compound  case  method  result
saddle point for the gas-phase WOF₄ + SiH₂Cl₂ → WO(SiHCl₂)F₃ + HF silylation reaction  on the singlet surface  ωB97X-V  distance between the H and F atoms of the bond being made 1.20 Å; Mayer bond order of the developing hydrogen–fluorine bond 0.38
gas-phase adduct of Mo(NH₂)F₅ with NH₃ preceding protonolysis to Mo(NH₂)₂F₄ and HF  calculated as a singlet  ωB97X-D3(BJ)  H-F internuclear distance for the bond formed in going from reactants to products 2.19 Å; Mayer bond order of the new H–F bond made by the reaction 0.00
pre-reaction complex of the gas-phase silylation MoF₅ + SiH₂Cl₂ → Mo(SiHCl₂)F₄ + HF  calculated as a doublet  ωB97X-D3(BJ)  H-F internuclear distance for the bond formed in going from reactants to products 2.65 Å; Mayer bond order of the new H–F bond made by the reaction 0.00
product complex (PC) of the gas-phase protolysis reaction WF₆ + CH₃C(O)OH → W(CH₃C(O)O)F₅ + HF  calculated as a singlet  ωB97X-D3(BJ)  H-F internuclear distance for the bond formed in going from reactants to products 0.94 Å; Mayer bond order of the new H–F bond made by the reaction 0.94
the transition state of the gas-phase protolysis WO(CH3O)2F2 + CH3OH → WO(CH3O)3F + HF  singlet path  ωB97X-D3(BJ)  distance between the H and F atoms of the bond being made 1.14 Å; Mayer bond order of the developing hydrogen–fluorine bond 0.51
TS of the protolysis WOF₃I(g) + HI(g) → WOF₂I₂(g) + HF(g)  on the singlet surface  ωB97X-D3(BJ)  distance between the H and F atoms of the bond being made 1.19 Å; Mayer bond order of the developing hydrogen–fluorine bond 0.40